First-principles data

compound; symmetry; case; method; remark; result
C on O's site in a stack of amorphous HfO2 between Ru(0001) electrodes; -; 1.3 Å from the outermost electrode layer at interface 1, site with 3 Hf + 1 Ru nearest neighbours, areal density 10.5×10¹³ cm⁻²; LAK; "one site in one model; the defect moves or rebonds away from this site; includes another atom's leaving its site"; "Bader electrons gained by the electrode from the defect -0.05; Bader charge of the C atom -1.21 e"
CH3(ads) on Rh(211); -; -; rev-vdW-DF2; this method missed its lab check; "adsorption energy E_ads (negative = bound) -2.43 eV; ΔEf [CH4(g)/H2(g) reference] 0.03 eV"
monoclinic hafnium oxide; -; carbon in an interstitial position (C_i), μ_tot(q = -3) = 1 μB, μ_tot(q = -4) = 0 μB, q = -3 in a metastable atomic configuration; r²SCAN; "one charge is never the lowest (negative U); the same atoms are lower as another defect; the host also self-traps holes; such energies were too low in their lab check"; "vertical optical emission energy, defect to valence band, charge -4 before capture 2.01 eV; Franck-Condon photoionization energy for hole release from charge -3 4.42 eV"
rock-salt titanium carbide; Fm-3m; V_C-mediated O_C diffusion, path: the lowest for long-range travel; r²SCAN; "a rival form or path lies close; not checked against measurements"; "volume of migration, defined as +∂Em/∂p 5.1 Å^3; lowest slope of migration energy vs. tensile biaxial strain in the (001) plane among hop orientations -169 meV/%; rate of change of the diffusion barrier with equibiaxial tensile strain in the (001) plane, highest value over orientations -102 meV/%; smallest signed change in migration barrier per unit tensile strain over all orientations, uniaxial stress along [100] -72 meV/%; upper limit over orientations of the slope of hopping barrier versus tensile strain, uniaxial loading along [100] -18 meV/%"
CH3-functionalized a-SiO2 with 4.1 Si-CH3 sites per nm²; -; "C atom (in C5H2F6O2; bonded to O and 2 C, and to C of the surface) of reacted hexafluoroacetylacetone (enol) (turned into C6H5F6O2 (with CH3 from the slab, on Si)), θ = 0.69 nm⁻²"; r2SCAN+rVV10; "one small patch, and a learned potential made the glass; other products may be lower"; "C–O bond length 1.42 Å; min. C-C bond distance 1.50 Å; C-C bond length (max) 1.53 Å; length of the C–C bond to the surface 1.53 Å; vertical offset Δz from the highest non-H atom of the pre-adsorption surface 0.1 Å"
low-density amorphous InGaZnO4 (5.53 g/cm³); -; "O atom (neighbours Ga at 1.82 Å (which has 4 O), Zn at 1.95 Å (4 O), Ga at 1.96 Å (3 O); 3.04 Å from the defect) at an O vacancy (charge 0; the missing O was bonded to 1 In and 2 Ga; nearest metals Ga at 1.5 Å, In at 1.7 Å, Ga at 2.5 Å, Zn at 3.3 Å and In at 3.4 Å)"; LAK ΔSCF on r2SCAN geometries; "not checked against measurements; a learned potential made the glass"; EB(O 1s) − ⟨EB(O 1s, defect-free film)⟩ -0.16 eV
electron-induced heterolysis SbO(OH)2 → SbO(OH)⁺ + OH⁻ in the gas phase; -; -; B2GP-PLYP-D3(BJ)//ωB97X-D3(BJ); not checked against measurements; thermochemical threshold Eth(0 K) 9.84 eV
reaction Al(EtCp)I2* → AlI2* + (EtCp)* on Al/Ir-terminated IrAl(110); -; -; r2SCAN+rVV10//rev-vdW-DF2; "the same calculation in rev-vdW-DF2 missed its lab check; the barrier may be too low, as DFT didn't follow the whole path; the barrier may be far too high, as the path may not begin at the reactant's lowest pose"; "forward barrier Ea,fwd, referenced to the adsorbed reactant 1.09 eV; energy of the activated complex relative to the reactant in the gas phase -3.05 eV"
amorphous indium-gallium oxide (1:5 In:Ga); -; "Ga atom (neighbours O at 1.84, 1.90, 1.91 and 2.18 Å; nearest metal Ga at 2.69 Å; 1.83 Å from the defect) with the most spin in its sphere at an O vacancy (charge +1; the missing O was bonded to 3 Ga; nearest metals Ga at 1.2 Å, Ga at 1.8 Å, Ga at 3.3 Å, Ga at 3.6 Å and Ga at 3.6 Å)"; r²SCAN; "not checked against measurements; a learned potential made the glass; this method's Ga and In couplings were 30 to 70% too small in two measured radicals; the isotropic part lacks core polarization; this form is never the stable one in HSE06"; "⁶⁹Ga isotropic HFC constant 1633 MHz; smallest-magnitude principal value of the ⁶⁹Ga hyperfine tensor 1586 MHz; gallium-69 principal hyperfine parameter A of intermediate magnitude 1590 MHz; principal ⁶⁹Ga hyperfine coupling constant of largest magnitude 1722 MHz"
P at the Ir(111)/TiN(111) coincidence interface with N-terminated TiN; -; interfacial solute density of one atom per 1.02 nm², 16:13 surface cells in coincidence at 13.9°, TiN side strained by 0.8% and 0.8%; RPBE; "the same calculation in r2SCAN missed its lab check; an idealized interface, with no sites tried inside the TiN"; change in ideal work of separation per segregant atom, Rice-Wang thermodynamic model, segregant on the TiN fracture surface (negative if embrittling) -0.04 eV
wurtzite ZnO; P63mc; N on O's site next to a vacancy of O, in its lowest form at each charge; DD-r2SCAN; not checked against measurements; "relaxation volume of the defect with charge +1, electron chemical potential at the VBM 12.1 Å^3; V_rel (q = +1, EF = CBM) 14.6 Å^3; dΔE_f/dε for (001) in-plane biaxial strain (positive in tension), q = +1, εF = 0 at the VBM -157 meV/%; dE_f/dε for uniaxial stress ∥ [100] (ε > 0 in tension, q = +1, EF = E_VBM, min. over orientations) -46 meV/%; formation energy change per unit tensile strain under [100] uniaxial stress, highest value over orientations, q = +1, EF at the valence band maximum -36 meV/%"
the gas-phase dissociative ionization e⁻ + YHCl2 → YCl2 + H⁺ + 2 e⁻; -; -; CCSD(T)//ωB97X-D3(BJ); not checked against measurements; thermochemical threshold Eth(0 K) 16.62 eV